Calculated properties

r2SCAN+rVV10 predicts that a free-standing (110) slab of tetragonal (P42/nmc) Hf0.5Zr0.5O2 with 6 cation layers (indexed with a = 3.6 Å, b = 3.6 Å, c = 5.2 Å, alternating Hf/Zr layers, coverage of 2 H2O per 26 Å² surface cell on each side) (remark: not checked against measurements; the bare film is only metastable; it may have no barrier to the lower form; sensitive to the arrangement of H; only metastable) has an IP − IP_bare (each from the bulk valence band edge and averaged over both faces) of -2.12 eV.